GaAlSb2 (space group P3m1) | GGA-PBEsol | lattice constant a 4.327 Å | c-axis lattice parameter 21.42 Å
tetragonal TiSrO<sub>3</sub> | r²SCAN+D3(BJ)-ATM | formation energy -3.50 eV atom⁻¹ [expt.: TiSrO3 (perovskite, Pm-3m): formation enthalpy -397 kcal/mol (298 K)]